crystal & symmetry & functional & result \\
\hline
La4TeS3 & P63/mmc & r2SCAN+rVV10 & DOS at E$_{F}$ with SOC 0.35 per eV per atom \\
Zr$_{3}$TaCr$_{8}$ & R3m, No. 160 & r²SCAN & DOS at E$_{F}$ with SOC 0.50 per eV per atom; binding energy per atom relative to free atoms (SOC included) 4.20 eV per atom \\
Nb$_{5}$Ir & Cmmm, No. 65 & r²SCAN & DOS at E$_{F}$ with SOC 0.52 per eV per atom; binding energy per atom relative to free atoms (SOC included) 6.66 eV per atom \\
Sr2AuBi2 & C2/m & r2SCAN+rVV10 & DOS at E$_{F}$ with SOC 0.17 per eV per atom \\
Ti10VBi5 & I422 & r²SCAN & DOS at E$_{F}$ with SOC 0.73 per eV per atom \\
Zr$_{6}$AuAl & P4/mmm, No. 123 & r²SCAN & DOS at E$_{F}$ with SOC 0.84 per eV per atom \\
NpCu$_{4}$Al$_{8}$ & I4/mmm, No. 139 & r²SCAN & DOS at E$_{F}$ with SOC 0.23 per eV per atom \\
La$_{2}$Ir$_{7}$ & P6$_{3}$/mmc, No. 194 & r²SCAN & DOS at E$_{F}$ with SOC 0.93 per eV per atom; binding energy per atom relative to free atoms (SOC included) 6.34 eV per atom \\
SrHgSn & P63mc & r²SCAN & DOS at E$_{F}$ with SOC 0.08 per eV per atom \\
Ta$_{2}$PdPt$_{9}$ & P4/mmm, No. 123 & r²SCAN & DOS at E$_{F}$ with SOC 0.56 per eV per atom \\
SrMg2InSn2 & P-3m1 & r²SCAN & DOS at E$_{F}$ with SOC 0.42 per eV per atom \\
MoSb & P4/nmm, No. 129 & r2SCAN+rVV10 & DOS at E$_{F}$ with SOC 0.50 per eV per atom \\